compound; space group; case; method; remark; result; measured
RuO2; Pa-3; (110) surface, 6.8 Å film; AM05; doubtful: it includes the strain energy of another functional's geometry; E_surf 1.9 J/m²; -
NbWGe2Si2; Cm; -; PET-OMAD-S (machine-learned potential); -; bulk modulus K 173 GPa; -
tetragonal MnPdNiAl (110); P4mm, tetragonal; 4.2 Å slab; PBE; -; WF 4.5 eV; -
Si2N2O; Cmc21; (010) surface, 8.3 Å film; PBE; -; VBM depth below vacuum 6.8 eV; -
Ta5NbB4; P4/m; -; PET-OMat-S (machine-learned potential); -; "polycrystalline shear wave velocity 3.494 km/s; Debye temperature from elastic wave velocities 493.5 K"; -
BiGaO3; C2/m; (001) surface, 6.9 Å film; HSE06@PBE; -; theoretical E_gap 3.7 eV; -
orthorhombic TiVSi4; Amm2, orthorhombic; -; PBEsol; -; "unit cell dimension a 3.557 Å; length of lattice vector b 3.463 Å; c-axis length 13.04 Å; density 4.365 g/cm³; average nearest-neighbor distance 2.472 Å; shortest interatomic contact 2.393 Å"; -
hexagonal TaSi2 (0001); -; 10.9 Å slab; PET-OMAD-S (machine-learned potential); -; E_surf 2.3 J/m²; -
Cu2WS4; -; As replacing S (As_S) in a sheet, dopant: As, 6.25%; HSE03; doubtful; VBM depth below vacuum 6.1 eV; -
orthorhombic HfZrTi2Ge4Si4; C222, orthorhombic; -; PBEsol; -; ΔHf -0.6 eV atom⁻¹; -
willemite-II Si3N4; I-43d; C substituting for N, 1 in 16; PBEsol0; -; "theoretical HOMO-LUMO energy gap ΔEHL 3.067 eV; net μ_spin per cell 1 Bohr magnetons; largest atomic spin magnetic moment 0.377 Bohr magnetons"; -
monoclinic InGa2AlSb4; Cm, monoclinic; -; HSE03; doubtful: it includes the strain energy of another functional's geometry; mixing enthalpy with respect to Cm Ga3AlSb4 and Cm In3AlSb4 7.771 meV/atom; -
rhombohedral MgCu3 (11-20); R-3m, rhombohedral; 6.8 Å slab; revPBE; -; density of electronic states g(E) within roughly 0.2 eV on either side of the Fermi level 0.334 states/eV per atom; -
HfTiSe2Te2; Pm; As substituting for Te (next to 1 Hf and 2 Ti), 1 in 8; rev-vdW-DF2; -; density of electronic states g(E) within roughly 0.4 eV on either side of the Fermi level 0.342 states/eV per atom; -
tetragonal Ag2InGaTe4; I-4, tetragonal; -; PBE; doubtful: it includes the strain energy of another functional's geometry; mixing enthalpy with respect to I-42d AgInTe2 and I-42d AgGaTe2 1.304 meV/atom; -
trigonal MgHgZnTe3 (11-20); P3m1, trigonal; 4.5 Å slab; PBE+D3; -; CBM depth below vacuum 3.3 eV; -
Cd2PCl; R3m; (11-20) surface, 4.3 Å film; MACE-MPA-0 (machine-learned potential); -; E_surf 0.1 J/m²; -
simple cubic Ge; -; neutral single vacancy (Vac_Ge), periodic cell with 32 atoms; PBE; -; density of electronic states g(E) within roughly 0.4 eV on either side of the Fermi level 0.446 states/eV per atom; -
orthorhombic Mg2CdZn2Te5 (010); Imm2, orthorhombic; 8.9 Å slab; LDA; -; VBM depth below vacuum 5.6 eV; -
MgCdF4; P4/mmm; -; r2SCAN; doubtful: it includes the strain energy of another functional's geometry; mixing enthalpy with respect to Fm-3m CdF2 and Fm-3m MgF2 32.60 meV/atom; -
low-temperature covellite (CuS); -; (001) surface plane, 21.9 Å slab; PET-OMAD-S (machine-learned potential); -; E_surf 0.7 J/m²; -
Y2Al3In3N8; Cmm2; -; PBE; -; ΔHf -0.7 eV atom⁻¹; -
L10-ordered MnGa; -; -; PBE; -; volume per atom 13 Å³/atom; -
tetragonal RuCoAl2 (110); P4/mmm, tetragonal; 6.2 Å slab; LDA (VWN); doubtful: it includes the strain energy of another functional's geometry; E_surf 2.6 J/m²; -
orthorhombic AgCuIn4; Cmme, orthorhombic; -; optB88-vdW; doubtful: it includes the strain energy of another functional's geometry; ΔHf 0.0 eV atom⁻¹; -
PtPdSi2; Cc; Ga substituting for Si (site 2 of 4), 6.25% Ga; PBE; -; "unit cell dimension a 7.106 Å; length of lattice vector b 12.19 Å; c-axis length 5.633 Å; average of the 8 shortest interatomic distances from the doping site 2.664 Å; volumetric strain based on volume per atom 0.328 %"; -
rhombohedral Zr4C3N; R-3m, rhombohedral; neutral N-on-C antisite defect (N_C) (site 1 of 2), relative to the pure elements, supercell of 32 atoms; PBE; -; defect formation energy -1.7 eV; -
3C-AlN (110); -; 13.8 Å slab; r2SCAN; -; CBM depth below vacuum 2.5 eV; AlN (phase not stated): electron affinity = 1.9 eV (clean surface, approximate)
monoclinic HfTiSi4; C2/m, monoclinic; -; r2SCAN; -; density of electronic states g(E) within roughly 0.4 eV on either side of the Fermi level 0.246 states/eV per atom; -
rhombohedral TaW2N3; R32, rhombohedral; -; r2SCAN; doubtful: it includes the strain energy of another functional's geometry; ΔHf -0.6 eV atom⁻¹; -
orthorhombic Th2CoN3 (100); Immm, orthorhombic; 7.0 Å slab; PBEsol; -; E_surf 2.1 J/m²; -
rhombohedral InGaSe2; R3m, rhombohedral; 2D sheet, thickness 1 layer; r²SCAN+D4; doubtful: it includes the strain energy of another functional's geometry; ΔHf -0.6 eV atom⁻¹; -